Simulation summary

| formula | symmetry | case | functional | calculated band gap [eV] |
|---|---|---|---|---|
| Cu2Al3 | P-3m1 | +2.4% shear strain between [11-20] and [0001] | TASK | 0.00 |